Simulation summary

[harmonic transition-state theory on rev-vdW-DF2] reaction Ru(PhEt)(chd)* → Ru(cyclo[C(CHCH3)CHCHCHCHCH])(chd)* + H* on Ru(0001) precovered with 7.5 NH per nm², 1.59 nm² cell, PhEt: ethylbenzene, chd: 1,3-cyclohexadiene (remark: this method missed its lab check on clean surfaces' barriers; any barrier to entering the layer is left out; may be too fast, as any rise to the separated fragments isn't counted): common logarithm of the reaction probability per surface collision from the gas phase at 300 °C, layer blocking not included = -0.6
[r2SCAN on HSE06 geometries] 4H-SiC, Cu replacing Si (CuSi), 4H polytype, charge 0, spin 3/2, on the hexagonal site of Si, about C3v symmetry, nucleus: Cu with 4 C at 2.01 to 2.02 Å, part of the defect and with the most spin: spin-up minus spin-down electron count in the atom's Voronoi cell = 0.698 electrons
[binary-encounter-Bethe (BEB) theory on Hartree-Fock orbitals with an ωB97M-V threshold] gaseous NiClBr, name: bromochloronickel (remark: not checked against measurements; Hartree-Fock's electronic state may differ from DFT's): total electron-impact ionization cross section at 12 eV = 0.300 Å², total electron-impact ionization cross section at 15 eV = 1.75 Å², total electron-impact ionization cross section at 20 eV = 4.17 Å², total electron-impact ionization cross section at 30 eV = 7.13 Å², total electron-impact ionization cross section at 50 eV = 9.41 Å², total electron-impact ionization cross section at 70 eV = 9.78 Å²
[rev-vdW-DF2//r2SCAN+rVV10] otherwise uncovered silicon (001) surface with 2×1 periodicity, reaction H* + H* → H2(g) (recombinative desorption) at neighbouring atoms of two dimers in one row (Ge-H and Ge-H), surface cell area 2.36 nm² (remark: r2SCAN+rVV10 missed its lab check on barriers; a state with two lone dangling bonds may have a lower, spin-polarized form): activation energy barrier (E_a) = 1.39 eV, backward barrier from the adsorbed products = 0.78 eV
[transition-state theory on optB88-vdW//r2SCAN+rVV10] pristine W(110), reaction Ru(tmm)(CO)3 → C7H5O3Ru* + H* (by C-H scission; Ru(tmm)(CO)3 = tricarbonyl(trimethylenemethane)ruthenium) at a full inhibitor layer of 3-hexyne (bound by hexyne → C6H9* + ½ H2; 3.4 per nm²), less one molecule per cell,, 1.48 nm² supercell, gas pressure 10 Pa (remark: not checked against measurements; assumes that the H is carried off; with estimated vibrations): log10 of the site-normalised net rate (s⁻¹) at 150 °C, parallel reactions not considered = -0.8, log10 of the site-normalised net rate (s⁻¹) at 250 °C, parallel reactions not considered = -1.3, log10 of the site-normalised net rate (s⁻¹) at 350 °C, parallel reactions not considered = -1.6
[r2SCAN + Landauer transport] Ni substituting for Si at the asymmetric 104° grain boundary (2 -3 5)/(-1 0 -1) in MnP-type NiSi, antisite coverage 3.16 atoms/nm², most stable arrangement identified (remark: this method missed its lab check on pure metals' clean boundaries; includes any change in the boundary's own structure; a lower structure may exist; may not be converged): solute contribution to the specific grain boundary resistance = -0.124 fΩ m²
[CCSD(T)//ωB97X-D3(BJ)] homogeneous gas reaction in which SiHCl3 and AlH3 swap ligands to yield SiH2Cl2 and AlH2Cl (remark: not checked against measurements): 298 K activation enthalpy for the singlet channel measured from the separated-reactant asymptote = 6.8 kJ/mol
[DFT-r2SCAN] Cl substituting for Ni at the Σ5 (310)[001] symmetric tilt grain boundary in CsCl-type NiAl, most stable site, one solute atom per 0.78 nm²: shortest Cl-Ni distance from the solute = 2.16 Å, shortest Cl-Al distance from the solute = 2.35 Å, V_Voronoi of the Cl solute = 14.9 Å^3
[DFT-r2SCAN] wurtzite AlN, H–B complex (H_i–B_Al), charge +1, Cs symmetry, atom: the defect's B, with 3 N and 1 H as neighbours: largest principal self-force constant with all other atoms frozen = 26.3 eV/Å², on-site force constant along the intermediate principal axis (all other atoms fixed) = 26.0 eV/Å², self-force constant along the softest principal axis with the rest of the lattice frozen = 19.1 eV/Å²
[PBE0-D3(BJ) on r2SCAN+rVV10 geometries] amorphous SiBCN with 8% H (modelled as Si28B24N54C8H10), one Ar atom, at one cell's lowest site, centred 2.57 Å from the nearest atom of the undisturbed glass, closest contact Ar to H 2.59 Å (remark: not checked against measurements; the glass is a bond-switching model): ΔE_sol (free gas → dissolved state, negative if exothermic) = -0.11 eV
[r2SCAN+rVV10] Co(CO)3(NO) adsorbed on hydroxylated m-ZrO2(-111), 4.5 bridging OH nm⁻², not dissociated, surface concentration 0.75E14 cm-2: shortest O-Zr bond length between adsorbate and surface = 2.65 Å, largest change in Co–C bond distance upon adsorption = -0.021 Å
[DD-PBE0 on r2SCAN geometries] an extra La atom in organosilicate glass (SiCOH) with one methyl group to three Si, mean over cells' lowest sites (remark: not checked against measurements; the glass is a bond-switching model): (1+/2+) defect level above the top of the valence band = 4.38 eV, (0/1+) defect level above the top of the valence band = 7.70 eV
[r2SCAN+rVV10] •N=Si2 center near the interface of Si3N4 on Si(001), 4.1 Å into the amorphous Si3N4 from interface 2, total charge 0, reaction: N• + H2 → N-H + H (remark: one path at one site in one model; the H2 is bound to the site; the released atom ends up bonded, not free; a doubtful saddle; no saddle lies above both ends; a carrier stays in the bands, so the reacting atoms have another charge; not checked against measurements): back-reaction barrier, E_b,rev = 0.82 eV
[DFT-r2SCAN] tetragonal ZrSiO4 [No. 141], Ti replacing Zr (TiZr) (remark: this charge state isn't settled): closest titanium–oxygen distance, charge state +1 = 1.92 Å, Ti displacement from the ideal lattice site, charge state +1 = 0.17 Å
[r2SCAN-D4//ωB97X-D3(BJ)] gaseous OsH, name: osmium monohydride (remark: not checked against measurements): VIE = 8.16 eV, adiabatic ionization energy = 8.16 eV, E(neutral) − E(anion) with both at the neutral equilibrium geometry = 1.00 eV
[DFT-HSE06] β-Ga2O3 [No. 12], Au replacing Ga (AuGa), 4i site, CN = 6 (O), mean d = 2.00 Å (remark: spin-orbit coupling matters here, and is left out; less sure for a partly filled d or f shell; the host's gap may be too narrow): (2-/1-) defect level above the top of the valence band = 3.62 eV, (2-/1-) defect level below the bottom of the conduction band = 0.61 eV
[HISS + transition-state theory with r2SCAN prefactors] interstitial H in amorphous In-Zn oxide (In:Zn = 5:1), 174-atom sample no. 2 (remark: a learned potential made the glass; the activation energy is too high, to judge by measurements): activation energy of diffusion for the defect in the +1 charge state, 100–400 °C = 1.16 eV, log10 D_0 (cm²/s), q = +1, 100–400 °C = -1.3
[RPBE on r2SCAN geometries] Ta [Im-3m], Li on Ta's site at the top of the slip by 1/2[1-11] on (110) (remark: not checked against measurements): ΔE_seg (site adjacent to the fault plane, nearest position, negative = segregation favored) = -0.194 eV
[HSE06 on r2SCAN geometries] amorphous In-Ga oxide (In:Ga = 2:1), O atom (bonded to 2 In and 2 Ga; 3.03 Å from the defect) at an O vacancy (charge +2; the missing O was bonded to 1 In and 2 Ga; nearest metals Ga at 2.1 Å, In at 2.4 Å, Ga at 2.6 Å, In at 3.3 Å and In at 3.3 Å) (remark: such values missed their lab check; a learned potential made the glass): C_Q (e²qQ/h) of ¹⁷O = 2.06 MHz
[r2SCAN+rVV10//rev-vdW-DF2] reaction 1/2 Al(CH3)3(g) + 1/2 [RhCl3]2(g) → Rh(s) + 1/2 AlCl3(g) + 3/2 CH3Cl(g) (remark: this method missed its lab check, putting depositions too far uphill): ΔE_el for the reaction = -2.87 eV, free energy of reaction, ΔG_r, at 200 °C and a partial pressure of 1 bar for each gas = -3.27 eV, free energy of reaction, ΔG_r, at 300 °C and a partial pressure of 1 bar for each gas = -3.36 eV, free energy of reaction, ΔG_r, at 400 °C and a partial pressure of 1 bar for each gas = -3.44 eV
[r2SCAN+rVV10] ZnF2(110), reaction Zn* + 2 F* + Ga(NMe2)3(g) → Zn vacancy + ZnF(NMe2)(g) + GaF(NMe2)2(g) at a top Zn atom (originally bonded to 5 F), 1.65 nm² cell (remark: this method missed its lab check on which materials etch): overall reaction energy per atom removed = 3.86 eV
[r2SCAN+rVV10] TiN(111) terminated by a full O overlayer where the next N plane would sit, with one H per three O, reaction O-H* + Ru(EtCp)2 → O-Ru(EtCp)* + EtCpH (Ru(EtCp)2 = bis(ethylcyclopentadienyl)ruthenium), 0.93 nm² surface unit cell (remark: crowded by its periodic images; the saddle covers only part of the step): QTAIM charge of the reacting O atom at the transition state = -1.26 e, QTAIM charge of the reacting H atom at the transition state = 0.07 e, QTAIM charge of the reacting Ru atom at the transition state = 0.75 e
[DFT-HSE06] a-HfO2/a-SiO2 stack, Hf atom (bonded to 6 O at 2.01 to 2.81 Å; 2.0 Å from the defect's centre; 4.8 Å into the amorphous HfO2 from the interface) at an O vacancy (charge 0; 5.5 Å into the amorphous HfO2 from the interface) in a stack (remark: one small model of the interface): IAO-derived net atomic charge q(Hf) in the ground state = 1.28 e
[r2SCAN+rVV10] amorphous SiOₓ with x = 1.75 (modelled as Si40O70), reaction Si-Si + H2O → Si-OH + H-Si of one molecule with one Si-Si bond, at one 2.35 Å bond picked for a low product and as typical, with the attacked Si bonded to 3 O and 1 Si, and the leaving Si to 3 O and 1 Si at angles of 102°, 103° and 132° to the bond (remark: this method missed its lab check on reaction energies; the glass is a bond-switching model): product-state energy with the free molecule plus empty glass as the zero of energy (negative = more stable) = -0.73 eV